Computed values

- nickel monosilicide (#62), vacant Ni site: RPBE + dilute-defect thermodynamics (remark: the same calculation in r2SCAN missed its lab check on diffusion in compounds) effective defect formation energy E<sub>f</sub>,eff from the local Arrhenius slope of concentration at 300 °C, stoichiometric compound 1.22 eV, Arrhenius formation energy at 300 °C in Ni-rich material (0.2 at.% excess Ni) 2.01 eV, Arrhenius formation energy at 300 °C in Si-rich material (0.2 at.% excess Si) 0.12 eV
- copper dialuminide (#140), interstitial Al, most stable open-site configuration found, dumbbells excluded: PBEsol + dilute-defect thermodynamics (remark: not checked against measurements) effective defect formation energy E<sub>f</sub>,eff from the local Arrhenius slope of concentration at 300 °C, stoichiometric compound 2.20 eV, Arrhenius formation energy at 300 °C in Al-rich material (0.2 at.% excess Al) 1.98 eV, Arrhenius formation energy at 300 °C in Cu-rich material (0.2 at.% excess Cu) 2.43 eV
- AuAl2 (Fm-3m), Al vacancy: PBEsol + dilute-defect thermodynamics (remark: the same calculation in r2SCAN missed its lab check on diffusion in compounds) effective defect formation energy E<sub>f</sub>,eff from the local Arrhenius slope of concentration at 300 °C, stoichiometric compound 1.62 eV, Arrhenius formation energy at 300 °C in Al-rich material (0.2 at.% excess Al) 2.05 eV, Arrhenius formation energy at 300 °C in Au-rich material (0.2 at.% excess Au) 1.16 eV
- zirconium disilicide (#63), Zr-on-Si antisite defect, Wyckoff multiplicity 4, site symmetry m2m, lowest such form found: r²SCAN + dilute-defect thermodynamics (remark: not checked against measurements) effective defect formation energy E<sub>f</sub>,eff from the local Arrhenius slope of concentration at 300 °C, stoichiometric compound 4.10 eV, Arrhenius formation energy at 300 °C in Si-rich material (0.2 at.% excess Si) 5.75 eV, Arrhenius formation energy at 300 °C in Zr-rich material (0.2 at.% excess Zr) 0.80 eV
- ScAl (#221), vacant Al site: RPBE + dilute-defect thermodynamics (remark: the same calculation in r2SCAN missed its lab check on diffusion in compounds) effective defect formation energy E<sub>f</sub>,eff from the local Arrhenius slope of concentration at 300 °C, stoichiometric compound 0.79 eV, Arrhenius formation energy at 300 °C in Al-rich material (0.2 at.% excess Al) 1.31 eV, Arrhenius formation energy at 300 °C in Sc-rich material (0.2 at.% excess Sc) 0.44 eV
- Al<sub>2</sub>Lu (#227), Lu-on-Al antisite defect: PBEsol + dilute-defect thermodynamics (remark: not checked against measurements) effective defect formation energy E<sub>f</sub>,eff from the local Arrhenius slope of concentration at 300 °C, stoichiometric compound 1.49 eV, Arrhenius formation energy at 300 °C in Al-rich material (0.2 at.% excess Al) 2.99 eV, Arrhenius formation energy at 300 °C in Lu-rich material (0.2 at.% excess Lu) 0.00 eV
- Cu2Al3 (P-3m1), Al on Cu's site: RPBE + dilute-defect thermodynamics (remark: not checked against measurements) effective defect formation energy E<sub>f</sub>,eff from the local Arrhenius slope of concentration at 300 °C, stoichiometric compound 1.20 eV, Arrhenius formation energy at 300 °C in Al-rich material (0.2 at.% excess Al) 1.18 eV, Arrhenius formation energy at 300 °C in Cu-rich material (0.2 at.% excess Cu) 1.22 eV
- dinickel silicide (#62), Si_Ni–Ni_i defect pair, minimum-energy arrangement from the configurations searched: r²SCAN + dilute-defect thermodynamics (remark: not checked against measurements) effective defect formation energy E<sub>f</sub>,eff from the local Arrhenius slope of concentration at 300 °C, stoichiometric compound 4.27 eV, Arrhenius formation energy at 300 °C in Ni-rich material (0.2 at.% excess Ni) 4.85 eV, Arrhenius formation energy at 300 °C in Si-rich material (0.2 at.% excess Si) 2.54 eV
- titanium disilicide (#63), Si-on-Ti antisite defect: RPBE + dilute-defect thermodynamics (remark: not checked against measurements) effective defect formation energy E<sub>f</sub>,eff from the local Arrhenius slope of concentration at 300 °C, stoichiometric compound 2.32 eV, Arrhenius formation energy at 300 °C in Si-rich material (0.2 at.% excess Si) 1.10 eV, Arrhenius formation energy at 300 °C in Ti-rich material (0.2 at.% excess Ti) 4.60 eV
- Zr<sub>4</sub>Al<sub>3</sub> (#191), interstitial Al, aluminum split-interstitial pair centered on an aluminum lattice site, approx. ⟨112⟩-oriented: r²SCAN + dilute-defect thermodynamics (remark: not checked against measurements; uses lower magnetic states in which it wasn't relaxed) effective defect formation energy E<sub>f</sub>,eff from the local Arrhenius slope of concentration at 300 °C, stoichiometric compound 4.42 eV, Arrhenius formation energy at 300 °C in Al-rich material (0.2 at.% excess Al) 3.51 eV, Arrhenius formation energy at 300 °C in Zr-rich material (0.2 at.% excess Zr) 5.33 eV
- pentatungsten trisilicide (#140), W_Si–Si_i defect pair, minimum-energy arrangement from the configurations searched: r²SCAN + dilute-defect thermodynamics (remark: not checked against measurements) effective defect formation energy E<sub>f</sub>,eff from the local Arrhenius slope of concentration at 300 °C, stoichiometric compound 5.44 eV, Arrhenius formation energy at 300 °C in Si-rich material (0.2 at.% excess Si) 5.94 eV, Arrhenius formation energy at 300 °C in W-rich material (0.2 at.% excess W) 5.25 eV
- yttrium monosilicide (#63), vacant Si site: RPBE + dilute-defect thermodynamics (remark: the same calculation in r2SCAN missed its lab check on diffusion in compounds) effective defect formation energy E<sub>f</sub>,eff from the local Arrhenius slope of concentration at 300 °C, stoichiometric compound 1.92 eV, Arrhenius formation energy at 300 °C in Si-rich material (0.2 at.% excess Si) 3.18 eV, Arrhenius formation energy at 300 °C in Y-rich material (0.2 at.% excess Y) 0.00 eV